NbN(100)/Bi2Te3 monolayer / r2SCAN+rVV10 / unrelaxed work of separation W_sep: 0.957 J/m^2 / interfacial spacing: 2.887 angstrom / work function Φ of the contact: 3.213 eV / vacuum level change (sheet-covered minus bare surface): 0.889 eV
P4_2/mnm IrO2(110)/Fm-3m ZrN(100) / r2SCAN+rVV10 / work of separation: 4.15 J/m^2 / minimum distance across the interface d_min: 1.98 angstrom / contact potential difference Φ(IrO2) − Φ(ZrN): 3.98 eV
Rh2Ge/CdSe(000-1) interface / r2SCAN with HSE06 band edges (remark: this method failed a lab check: a barrier's change between two contacts on one III–V crystal; this method failed a lab check: a barrier's change between two nitrides or other such compounds on Si or Ge) / electron injection barrier: -0.11 eV / hole injection barrier: 1.53 eV
F-43m CdTe(100)/F-43m InSb(100), lattice match 2 / r2SCAN+rVV10 with HSE06 band edges (remark: this method missed its lab check) / conduction band step from InSb to CdTe: 0.76 eV
Zr3Fe on amorphous ZrO2 / r2SCAN with HSE06 band edges (remark: a learned potential made the glass; doubtful) / hole injection barrier: 4.229 eV
I4/mmm MoSi2(110) on F-43m GaAs(110) / r2SCAN+rVV10 with HSE06 band edges (remark: this method failed a lab check: a barrier's change between two metals on one substrate) / electron injection barrier: 0.88 eV / hole injection barrier: 0.42 eV
Fm-3m LaSe(100) on R-3m RbLuSe2(0001) / r2SCAN+rVV10 (remark: this method failed a lab check: work of separation) / work of separation: 0.19 J/m^2
Pm-3m Mg3NF3(100)/P-4m2 InGaP2(100) [zincblende (110)] / r2SCAN+rVV10 with HSE06 band edges / valence band step from InGaP2 to Mg3NF3: -1.46 eV / conduction band step from InGaP2 to Mg3NF3: 2.24 eV
Fm-3m BaF2(111)/P6_3/mmc Co(0001) / r2SCAN+rVV10 (remark: an idealized interface; this method failed its lab check) / inverse areal capacitance of the interface with ions held fixed: -1.4 m²/F / clamped-ion EOT penalty: -0.5 angstrom
Sc2Si2O7(111) covered by La(111) / r2SCAN+rVV10 with HSE06 band edges / electron injection barrier: 1.21 eV
F-43m TiPtGe(100)/P6_3/mmc YCuO2(11-22) / r2SCAN+rVV10 with HSE06 band edges / valence band step from YCuO2 to TiPtGe: 2.02 eV / conduction band step from YCuO2 to TiPtGe: -0.40 eV
F-43m BP(110)/Pnma MoO3(100) / r2SCAN+rVV10 with HSE06 band edges / valence band step from MoO3 to BP: 2.14 eV / conduction band step from MoO3 to BP: 0.89 eV
Li2O(110) covered by Au(111) / r2SCAN+rVV10 / interfacial separation: 2.37 angstrom
interface of CdS0.375Se0.5625Te0.0625 with GaSb on a (110) GaSb substrate / HSE06 + spin-orbit coupling / valence band step from GaSb to CdS0.375Se0.5625Te0.0625: -1.464 eV / calculated E_g(CdS0.375Se0.5625Te0.0625): 1.384 eV / calculated E_g(GaSb): 0.593 eV
Ti2AlN/diamond(001) interface / DFT-r2SCAN / interface energy: 1.36 J/m^2
Ta(100)/WS2 monolayer / r2SCAN+rVV10 (remark: the sheet didn't stay whole) / unrelaxed work of separation W_sep: 2.431 J/m^2 / interfacial spacing: 2.195 angstrom / work function Φ of the contact: 3.920 eV / vacuum level change (sheet-covered minus bare surface): 0.568 eV